Simulation summary

Crystal & Symmetry & System & Theory & Remark & Result \\
\hline
tetragonal BaCoN & P4/mmm & neutral nitrogen-site vacancy (V_N) & r²SCAN with the RPA's correction & - & RPA-corrected nitrogen vacancy formation energy 3.29 eV \\
orthorhombic Sm₂TiO₅ & Pnma & - & HSE06 hybrid DFT & 4f moments left out & net magnetization 0.00 Bohr magnetons per atom \\
cubic Ba₃Y₂Si₃O₁₂ & Ia3̄d & - & HSE06 hybrid DFT & - & calculated VBM–CBM gap 4.32 eV \\
orthorhombic MnGaN₂ & Pna2₁ & (011) surface plane & r2SCAN meta-GGA & may be polar & surface energy 1.75 J m-2 \\
orthorhombic Hf₂B₂O₇ & Pnma & - & r2SCAN meta-GGA & - & E_f -3.24 eV atom⁻¹ \\
orthorhombic TlTa₆S₄ & Pmc2₁ & - & r2SCAN meta-GGA & - & ρ_calc 10.11 g/cc; density of states at the Fermi energy 0.36 per eV per atom \\
Li2Zr3N4 & R3m & - & r2SCAN meta-GGA & - & volume 11.1 Å³/atom \\
Sn3GeS8 & P-3m1 & - & r²SCAN+rVV10 & - & net magnetization 0.00 Bohr magnetons per atom \\
monoclinic B₇O₂N₅F₂ & P2₁ & - & r²SCAN+rVV10 & - & volume 10.0 Å³/atom \\
monoclinic Mg₈Zn₃GaSe₁₂ & Cm & - & HSEsol & - & E_f -1.16 eV atom⁻¹ \\
LaCu16Hg7AlSi7Te32 & P-42m & - & HSEsol & - & volume 27.9 Å³/atom \\
Fe2ZrGa & Fm-3m & - & r2SCAN meta-GGA & the magnetic order is undecided & largest atom-resolved magnetic moment 2.80 μ_B; magnetisation μ_0M 0.92 T; abs(P(E_F)) 44 %; min(E_non-FM) − E_FM 1 meV per magnetic atom \\
cubic boron arsenide & F4̄3m & - & r2SCAN meta-GGA & - & net magnetization 0.00 Bohr magnetons per atom \\
monoclinic Si₇C₇H₉ & Cm & - & HSE06 hybrid DFT & - & calculated E_g^dir 3.46 eV \\
monoclinic BaAgScSeS₂ & P2₁/m & - & r2SCAN meta-GGA & - & volume 24.0 Å³/atom \\
monoclinic Co₃NiSi₄ & Pm & - & r2SCAN meta-GGA & - & ρ_calc 6.26 g/cc; decomposition energy ΔE_d (compound minus competing phases) 42 meV atom⁻¹; cohesion energy 5.12 eV atom⁻¹; density of states at the Fermi energy 0.22 per eV per atom \\